Simulation summary

## Sr2TmNbO6 [Imm2]
DFT-r2SCAN results
heat of formation: -3.38 eV/atom

## Mn2ZrSe4 [P4122]
DFT-r2SCAN results
mean Bader atomic volume of manganese: 14.0 Å^3
mean Bader atomic volume of zirconium: 13.6 Å^3
mean Bader atomic volume of selenium: 32.0 Å^3

## Cr₃MnRh₁₂ [P4/mmm]
DFT-r2SCAN results
D(E_F): 1.05 per eV per atom

## MgOs2O6 [P42/mnm]
DFT-r2SCAN results
volume: 10.8 Å3/atom

## Sc₄GeSiN [Cmcm]
DFT-r2SCAN results
per-atom electron population of the occupied Si(3p) states: 3.5
occupied Si 3p band center relative to the Fermi level: -2.44 eV
per-atom electron population of the occupied N(2p) states: 4.2
occupied N 2p band center relative to the Fermi level: -4.68 eV

## SrYIn6 [P4/mmm]
DFT-r2SCAN results
mean Bader atomic volume of strontium: 18.9 Å^3
mean Bader atomic volume of yttrium: 17.7 Å^3
mean Bader atomic volume of indium: 28.8 Å^3

## Ni3Zn [C2/m]
DFT-r2SCAN results
per-atom electron population of the occupied Ni(3d) states: 8.9
occupied Ni 3d band center relative to the Fermi level: -2.00 eV
per-atom electron population of the occupied Zn(3d) states: 10
occupied Zn 3d band center relative to the Fermi level: -7.51 eV

## TiMnNiGa [F4̄3m]
DFT-r2SCAN results
heat of formation: -0.30 eV/atom

## La4Pd3Au [Pmm2]
DFT-r2SCAN results
reflectivity (450 nm): 41 %
reflectivity (550 nm): 49 %
reflectivity (633 nm): 49 %
reflectivity (650 nm): 50 %

## ZrCoNi₄ [F4̄3m]
DFT-r2SCAN results
orbital-resolved DOS at E_F for Zr 4d (eV⁻¹ per Zr atom): 0.39
orbital-resolved DOS at E_F for Co 3d (eV⁻¹ per Co atom): 0.41
orbital-resolved DOS at E_F for Ni 3d (eV⁻¹ per Ni atom): 0.62

## KPt₂Pb₂ [C2/m]
DFT-r2SCAN results
orbital-resolved DOS at E_F for Pt 5d (eV⁻¹ per Pt atom): 0.38
orbital-resolved DOS at E_F for Pb 6s (eV⁻¹ per Pb atom): 0.073
orbital-resolved DOS at E_F for Pb 6p (eV⁻¹ per Pb atom): 0.66

## TiAgGa₂ [P4/mmm]
DFT-r2SCAN results
NN Ag–Ga separation: 2.79 Å
NN Ti–Ga separation: 2.79 Å

## Pb₂NiPaS₅ [Cmc2₁]
DFT-HSE06 results
calculated minimum direct band gap: 1.66 eV
calculated band gap in the presence of spin-orbit coupling: 1.62 eV

## Cr3Te4 [C2/m]
r²SCAN+rVV10 results
ρλ product along the least favorable axis: 63.6 ×10⁻¹⁶ Ω m²
current spin polarisation P: 99 %

## SrPdZn₂Ge [Imm2]
DFT-r2SCAN results
real dielectric function ε_1(633 nm): -2.4
optical dielectric constant (imaginary part, 633 nm): 17

## Y₂CoGa₃ [Cm]
DFT-r2SCAN results
C46: 3.9 GPa